{"compound": "Cr4Al", "space_group": "R-3m", "system": "temperature: 300", "method": "Boltzmann equation in r2SCAN", "mean relative spectral width of the phonon modes at 300 K from Boltzmann transport theory at the r²SCAN level [%]": 0.10, "relative coherence contribution to the lattice thermal conductivity at 300 K (BTE, r2SCAN) [%]": 0.00}